DFT results

Y5P (space group R-3m, no. 166)
functional: DFT-r2SCAN
theoretical electronic band gap: 0.0 eV

FeRuSi4 (space group P4/mmm, no. 123), 1/1 SL
functional: SCAN
reflectance (589 nm): 42.15 %
refractive index at 589 nm: 3.938
extinction coefficient at 589 nm: 1.688
refractive index at 193 nm: 2.672
extinction coefficient at 193 nm: 2.859

Fe2CuCo2NiCdGa (space group Pmm2, no. 25), 1/1 SL
functional: SevenNet-l3i5 (machine-learned potential)
heat of formation: 0.0 eV per atom

Zn2Cd2SSeTe2 (space group P-4, no. 81), 2/2 SL
functional: PET-MAD-S 1.6+D3(BJ) (machine-learned potential)
shear modulus (VRH average): 19.40 GPa
VRH-averaged elastic modulus E: 51.72 GPa
ν (Hill average): 0.333
v_L (polycrystal): 3.742 km s⁻¹
transverse acoustic velocity v_T in polycrystalline form: 1.874 km s⁻¹
Debye characteristic temperature from elastic data: 208.3 K

BSe, sheet, two layers, turned 180°, Se over a hollow
functional: r2SCAN+rVV10
VBM depth below vacuum: 5.7 eV

Ir4Rh (space group I4/m, no. 87)
functional: PET-OMat-S (machine-learned potential)
V/N: 14 Å^3/atom

NbVC2 (space group P4/mmm, no. 123), 1/1 SL
functional: DFT (LDA)
DOS near E_F (about ±0.4 eV): 0.495 states/eV per atom

PtMg3 (space group Pm-3m, no. 221)
functional: PET-OMat-S (machine-learned potential)
B_0: 68 GPa